Calculated properties

At the r²SCAN level, HfSiAs (P4/nmm) shows an interband ε2 at 0.5 eV of 25, an interband ε2 at 0.75 eV of 17, an interband ε2 at 1 eV of 17, an interband ε2 at 1.25 eV of 14, an interband ε2 at 1.5 eV of 11 and an interband ε2 at 2 eV of 12. At the r²SCAN level, EuIr2 (Fd-3m) shows an interband ε2 at 3 eV of 13 and an interband ε2 at 5 eV of 7.2. According to r²SCAN, MgPd4Zn2Sn (P4/mmm) has an interband ε2 at 3 eV of 8.1 and an interband ε2 at 5 eV of 7.1. At the r²SCAN level, Y5Sc4 (I4/mmm) shows an interband ε2 at 0.5 eV of 55, an interband ε2 at 0.75 eV of 37, an interband ε2 at 1 eV of 30, an interband ε2 at 1.25 eV of 25, an interband ε2 at 1.5 eV of 22 and an interband ε2 at 2 eV of 15.